HISS + transition-state theory with a kT/h prefactor run on Si dangling bond back-bonded to three Si atoms near the HfO2/Si(001) interface, 0.7 Å into the Si from interface 2, the lower (001) face of Si against HfO2, total charge +1, reaction: Si-H → bare Si + H in a nearby bond (remark: one path at one site in one model; a carrier stays in the bands, so the reacting atoms have another charge; the same calculation in HSE06 missed its lab check) finished: log₁₀ of the forward reaction rate (s⁻¹) including zero-point energy at 125 °C = -13.7, log₁₀ of the forward reaction rate (s⁻¹) including zero-point energy at 400 °C = -2.6
DFT-r2SCAN run on non-crystalline In–Ga–Zn oxide with [In]:[Ga]:[Zn] = 2:1:1, O atom (bonded to 2 In and 1 Ga; 3.73 Å from the defect) at interstitial H (charge -1; as a hydroxyl; nearest metals Zn at 2.5 Å, Zn at 2.6 Å, Ga at 2.7 Å, In at 2.8 Å and Ga at 3.0 Å) (remark: such values missed their lab check; a learned potential made the glass; the structure isn't a minimum in HSE06; metals trap two of the electrons, and in HSE06 such forms are almost never as stable as charge +1; includes a lasting rearrangement of the glass) finished: ¹⁷O quadrupolar coupling constant C_Q = -4.21 MHz, η (EFG) = 0.87
optB88-vdW//rev-vdW-DF2 run on elementary step Al(CH3)ClI* + * → AlClI* + CH3* on Al-terminated Al3Ta(110) (remark: the same calculation in rev-vdW-DF2 missed its lab check; the saddle has no imaginary mode on a rigid slab) finished: Ea from the adsorbed reactant = 0.79 eV, saddle-point energy with respect to the gaseous reactant = -1.30 eV
DFT-PBEsol run on wurtzite AlN with Be on 8.33% of the cation sites and Ge on 8.33% of the cation sites, stress-free, one quasi-random Al40Be4Ge4N48 cell finished: longitudinal bulk acoustic wave velocity along the c axis, open circuit = 10.32 km/s
RPBE run on Ir (Fm-3m), (111)[11-2] shear loading, all other σij = 0 (remark: the same calculation in r2SCAN missed its lab check; in r2SCAN an instability sets in before the peak) finished: ideal shear strength (ISS) taken as the first peak in true stress = 17.8 GPa
DFT-r2SCAN run on a-InGaO (In:Ga = 3:1), O atom (bonded to 4 In; to 3 In without the defect; 2.70 Å from the defect) at interstitial H (charge -1; as H on metal; nearest metals In at 1.8 Å, In at 2.2 Å, In at 2.5 Å, In at 3.0 Å and In at 3.1 Å) (remark: such values missed their lab check; a learned potential made the glass; usually not the lowest form at this charge) finished: ¹⁷O quadrupolar coupling constant C_Q = -2.41 MHz, η (EFG) = 0.49
LC-ωPBE-D3(BJ)/SMD//B3LYP-D4 run on the aqueous cleavage of the Zr-O bond of Zr(OH)3-OZr(OH)3 (a cluster model of ZrO2) by NH3, 3 further explicit waters, etchant at 1 mol/L, a path on which the metal first binds the new group (remark: this method missed its lab check; includes the metal's uptake of water; the metal may hold too few waters; forms with a further bridge, which can be much lower, were left out) finished: Gibbs free energy of the reactant complex relative to the separated reactants at 25 °C = -56.5 kJ mol⁻¹, ΔG of TS1 for Zr-N bond formation at 25 °C with respect to the separate reactants = -38.7 kJ mol⁻¹, intermediate free energy referenced to the free reactants (bond not yet broken, entering group other than water bonded to the metal, 25 °C) = -90.9 kJ mol⁻¹, G(TS2) − G(separated reactants) for the Zr–O bond-breaking step at 25 °C = -25.2 kJ mol⁻¹, G_rel of the product complex (25 °C, reference: infinitely separated reactants) = -41.7 kJ mol⁻¹
RPBE//rev-vdW-DF2 run on CH3N(CH2)CH3 adsorbed on the Ru(0001) surface (remark: the same calculation in rev-vdW-DF2 missed its lab check) finished: energy of formation from CH4(g), NH3(g) and H2(g) = 3.41 eV
DFT-r2SCAN run on RuAl (Pm-3m), free-standing 0.8 nm diameter [110] nanowire, 16 atoms per repeat, as Al8Ru8 (remark: magnetic here, unlike the bulk, perhaps spuriously) finished: largest atomic moment, m_max = 1.49 Bohr magnetons, lowest site magnetic moment (largest moment taken as positive) = -0.04 Bohr magnetons, net total of the atom-resolved magnetic moments (16-atom cell) = 7.02 Bohr magnetons
r2SCAN-D4//ωB97X-D3(BJ) run on process GeOCl(g) + e⁻ → GeO(g) + Cl⁺(g) + 2e⁻ (remark: not checked against measurements) finished: thermochemical threshold at 0 K = 14.73 eV
LAK on r2SCAN geometries run on non-crystalline In–Ga–Zn oxide with [In]:[Ga]:[Zn] = 1:3:6, O atom (bonded to 1 Ga and 2 Zn; 1.76 Å from the defect) at interstitial H (charge -1; as a hydroxyl; nearest metals Zn at 2.4 Å, Zn at 2.5 Å, Zn at 2.6 Å, Ga at 2.6 Å and Zn at 3.0 Å) (remark: such values missed their lab check; a learned potential made the glass; metals trap two of the electrons, and in HSE06 such forms are almost never as stable as charge +1; includes a lasting rearrangement of the glass) finished: ¹⁷O quadrupolar coupling constant C_Q = 4.57 MHz
harmonic transition-state theory on rev-vdW-DF2 run on dissociation of adsorbed SiH2I into adsorbed SiHI and H on the Co/Si-terminated CoSi(100) surface (remark: this method missed its lab check on barriers; a bond is so stretched that an adsorbate may be little more than its pieces) finished: log10 of the backward rate constant in site⁻¹ s⁻¹ at 300 °C and unit coverages = 12.3